Zn2Ru5B4 in Pbam, no. 55
functional: r2SCAN
volume: 11 Å³ per atom

La2PdPtZn4 in Amm2
functional: r2SCAN
interband ε2 (0.5 eV): 70
interband ε2 (0.75 eV): 39
interband ε2 (1 eV): 29
interband ε2 (1.25 eV): 24
interband ε2 (1.5 eV): 20
interband ε2 (2 eV): 22

Co2Y in P6/mmm, no. 191
functional: r2SCAN
resistivity times mean free path along worst axis: 111 ×10⁻¹⁶ Ω m²

CrBaRbS4 in P21/m, no. 11
functional: r²SCAN+rVV10
states at the Fermi level per eV per atom of its element (Ba 5d): 0.084
states at the Fermi level per eV per atom of its element (Cr 3d): 1.16
states at the Fermi level per eV per atom of its element (S 3p): 0.28

GdPd2Ge in Pnma
functional: r2SCAN
states at the Fermi level per eV per atom of its element (Gd 5d): 0.51
states at the Fermi level per eV per atom of its element (Gd 4f): 0.024
states at the Fermi level per eV per atom of its element (Pd 4d): 0.18
states at the Fermi level per eV per atom of its element (Ge 4s): 0.020
states at the Fermi level per eV per atom of its element (Ge 4p): 0.39

Ba2PaP3 in C2/m
functional: r²SCAN+rVV10
energy above hull: 0.0 meV/atom
cohesive energy: 5.03 eV/atom
density: 5.58 g/cm³
formation energy with spin-orbit coupling: -1.381 eV/atom

ZrHfSi in P-62m, no. 189
functional: r2SCAN
unscreened plasma energy of free electrons: 2.89 eV
least unscreened plasma energy over polarisations: 1.91 eV
lowest plasmon: 17.60 eV
plasmonic quality −ε1/ε2 at 633 nm: 0.03
sunlight absorbed by an opaque piece: 46 %
daylight through a 10 nm film: 21 %

CrLuO2 in P2/c, no. 13
functional: HSE06
theoretical least direct gap: 1.15 eV

IrTlOCl4 in C2/m, no. 12
functional: HSE06
theoretical band gap: 0.0 eV

Al2Ca2Se5 in P-3m1, no. 164
functional: r²SCAN + spin-orbit coupling
valence spin splitting: 0.00 meV
valence spin splitting coefficient α: 0.00 eV Å
conduction spin splitting: 0.00 meV
conduction spin splitting coefficient α: 0.00 eV Å

YNi2Sn in P63/mmc, 119Sn Mössbauer spectrum
functional: r2SCAN
isomer shift against CaSnO3 or SnO2 (Sn): 1.51 mm/s
quadrupole splitting (Sn): -1.37 mm/s
field gradient Vzz (Sn): 16.5 ×10²¹ V/m²
field gradient's asymmetry (Sn): 0.00

antiperovskite Ca3SbN
functional: r2SCAN
mean electron mass: 0.29 electron masses

NiMnGe in P-62m, no. 189
functional: r2SCAN
quadrupole coupling size (Ni): 3.46 MHz
highest NQR line (Ni): 1.75 MHz

Au2Cu6Ge in P2/m, no. 10
functional: r2SCAN
unscreened plasma energy of free electrons: 6.16 eV
least unscreened plasma energy over polarisations: 5.28 eV
lowest plasmon: 12.85 eV
plasmonic quality −ε1/ε2 at 633 nm: 0.98
sunlight absorbed by an opaque piece: 25 %
daylight through a 10 nm film: 28 %

MnSO4Cl in C2/c, no. 15
functional: r²SCAN+U
largest spin moment within a sphere: 3.42 μB
best other order less best altermagnet: -8.4 meV per magnetic atom

BaTlKCl6 in P-31c, no. 163
functional: r²SCAN+rVV10
quadrupole coupling size (Cl): 25.1 MHz
highest NQR line (Cl): 12.7 MHz

Ga6HfMg in P4/mmm, no. 123
functional: r2SCAN
interband ε2 (0.5 eV): 122
interband ε2 (0.75 eV): 93
interband ε2 (1 eV): 78
interband ε2 (1.25 eV): 63
interband ε2 (1.5 eV): 50
interband ε2 (2 eV): 32

Mg14TiVO16 in Pmmm
functional: HSE06
theoretical band gap: 1.8 eV

NdNiSn in Pnma
functional: r2SCAN
field gradient Vzz (Ni): -1.94 ×10²¹ V/m²
field gradient's asymmetry (Ni): 0.60
quadrupole coupling size (Ni): 7.59 MHz
highest NQR line (Ni): 4.02 MHz
field gradient Vzz (Sn): 6.33 ×10²¹ V/m²
field gradient's asymmetry (Sn): 0.32

InAuPdNi in Pmmm, no. 47
functional: r2SCAN
interband ε2 (3 eV): 9.8
interband ε2 (5 eV): 6.7

Ce2Zn5Sn in Cmcm
functional: r2SCAN
absorption of a small sphere in water (400 to 700 nm): 15 μm²/μm³
absorption of a small sphere in water (700 to 1350 nm): 5.0 μm²/μm³

Sc2Pt5Ga in Pbam
functional: r2SCAN
interband ε2 (3 eV): 17
interband ε2 (5 eV): 9.6

Ga4Cu3MgCa2 in P-4m2, no. 115
functional: r2SCAN
resistivity times mean free path along worst axis: 15.2 ×10⁻¹⁶ Ω m²

Ga2CuMg in Cmcm, no. 63
functional: r2SCAN
electrons per atom (filled shells, Cu 3d): 9.7
band centre from the Fermi level (filled shells, Cu 3d): -3.98 eV
electrons per atom (filled shells, Ga 4s): 1.2
band centre from the Fermi level (filled shells, Ga 4s): -6.81 eV
electrons per atom (filled shells, Ga 4p): 2.7
band centre from the Fermi level (filled shells, Ga 4p): -3.77 eV

KCu4P3O12 in P-1, no. 2
functional: r2SCAN
electron mass (at 8° from b): 27 m_e

AuFe2MnN in P4/mmm, no. 123
functional: r2SCAN
mean interband ε2 from 800 to 2500 nm: 24

Ni2GeS3 in Cc, no. 9
functional: r2SCAN
nearest neighbours (Ni–S): 2.18 Å
nearest neighbours (Ge–S): 2.28 Å

LaMg5 in P6/mmm
functional: r2SCAN
resistivity times mean free path along worst axis: 26.6 ×10⁻¹⁶ Ω m²

UCs4O5 in I4/m, no. 87
functional: r2SCAN
volume: 24 Å³ per atom

ZrCu4Zn in F-43m
functional: r2SCAN
energy of formation: -0.2 eV per atom

AuCo6Y12 in Im-3, no. 204
functional: r2SCAN
energy of formation: -0.1 eV per atom

In3IrNi2Y3 in P-62m, no. 189
functional: r2SCAN
unscreened plasma energy of free electrons: 3.68 eV
least unscreened plasma energy over polarisations: 3.42 eV
lowest plasmon: 13.12 eV
sunlight absorbed by an opaque piece: 43 %
daylight through a 10 nm film: 27 %
width of hyperbolic range: 0.00 eV